HCOOH(ads) → HCO(ads) + OH(ads) on Cu(111) by optB88-vdW//rev-vdW-DF2 (remark: the same calculation in rev-vdW-DF2 missed its lab check) → activation barrier relative to the adsorbed reactant 1.27 eV, ETS relative to the gas-phase reactant 0.80 eV
dissociation of adsorbed MoO(OH) into adsorbed MoO2 and H on Mo/N-terminated β-Mo2N(001) by RPBE//rev-vdW-DF2 → activation barrier relative to the adsorbed reactant 0.97 eV
reaction Mo((CH3)3CN)* → Mo* + (CH3)3CN* on Mo/Si-terminated tetragonal MoSi2(110) by r2SCAN+rVV10//rev-vdW-DF2 (remark: the same calculation in rev-vdW-DF2 missed its lab check; the saddle is mainly another motion than the bond's breaking) → activation barrier relative to the adsorbed reactant 0.35 eV
elementary step CH3CC* + * → CH2CC* + H* on Co(0001) by optB88-vdW//rev-vdW-DF2 (remark: the same calculation in rev-vdW-DF2 missed its lab check) → activation barrier relative to the adsorbed reactant 0.81 eV